| Formula | Symmetry | Case | Theory | Remark | Result |
|---|---|---|---|---|---|
| AlGaPt$_{2}$Sr$_{2}$ | Ibam, #72 | - | r2SCAN meta-GGA | - | average DOS within approximately ±0.4 eV of the Fermi level 0.532 states/eV per atom |
| KNO$_{2}$(001) slab | P2$_{1}$/c, #14 | 16.8 Å film | HSE06 hybrid DFT | - | CBM depth below vacuum 1.68 eV |
| In$_{4}$CuCa | P2$_{1}$/m, #11 | neutral $\mathrm{V_{Cu}}$, 24-atom cell | optB88-vdW | - | average DOS within approximately ±0.4 eV of the Fermi level 0.342 states/eV per atom |
| HPbSeBr | C2/m, #12 | - | HSE06 hybrid DFT | - | calculated largest E$_{g}$ near the Fermi energy 2.348 eV; calculated energy gap between occupied and unoccupied states 2.348 eV |
| Al$_{4}$FeLa(001) slab | Pmma, #51 | 20.7 Å film | AM05 | - | calculated electronic band gap 0.00 eV |
| Cu$_{3}$Au$_{13}$ | Amm2, #38 | neutral $\mathrm{V_{Au}}$ (site 5 of 7), 32-atom cell, Au-rich | r²SCAN+SOC | doubtful: it includes the strain energy of another functional's geometry | formation energy E$_{f}$ 0.76 eV |
| Ti$_{2}$ZrHfN$_{4}$ | R$\bar{3}$m, #166 | neutral $\mathrm{Zr_{Ti}}$, 32-atom cell | HSEsol | - | average DOS within approximately ±0.4 eV of the Fermi level 0.303 states/eV per atom |
| Cs2Se | - | (010) film, about 10 Å thick, with Tl for the outermost Cs | HSEsol | - | CBM depth below vacuum 2.11 eV |
| AgLuCs$_{2}$Br$_{6}$ | Fm$\bar{3}$m, #225 | - | HSE06 hybrid DFT | - | calculated largest E$_{g}$ near the Fermi energy 4.324 eV; calculated energy gap between occupied and unoccupied states 4.324 eV |
| FeV$_{11}$ | C2/m, #12 | neutral $\mathrm{v_{V}}$ (site 2 of 5), 24-atom cell, Fe-rich | r2SCAN meta-GGA | - | formation energy E$_{f}$ 2.93 eV |
| Ru$_{3}$W$_{3}$NbTa$_{5}$ | Pm, #6 | - | HSE06 hybrid DFT | doubtful: the average over energy may be far from the value at the Fermi level itself, and can even change the other way | average DOS within approximately ±0.4 eV of the Fermi level 0.245 states/eV per atom |
| stannite CdCu$_{2}$SiTe$_{4}$ | - | $\mathrm{Sb_{Cd}}$, 1 in 4 | r²SCAN+rVV10 | - | calculated energy gap between occupied and unoccupied states 0.000 eV |